Calculated properties

TaMo<sub>6</sub> (space group Fmmm)
functional: DFT-PBE
density of states within about 0.2 eV of the Fermi level: 0.530 states/eV per atom

Cd<sub>2</sub>MnSeTe<sub>2</sub> (space group Imm2), biaxial ε<sub>∥</sub> = -1%, (001) plane
functional: DFT-PBEsol
remark: doubtful: the gap is so narrow that the bands may be inverted
hole mass (harmonic mean over directions): 0.114 m_e

MgCdSn<sub>2</sub>O<sub>6</sub> (space group Cm), uniaxial [100] strain of -2%
functional: DFT (r2SCAN)
electron effective mass: 0.25 electron masses

hcp Al (space group P63/mmc), +1% biaxial strain in the (0001) plane, other dimensions held
functional: DFT (r2SCAN)
remark: without LO-TO splitting
highest zone-center phonon: 326 cm⁻¹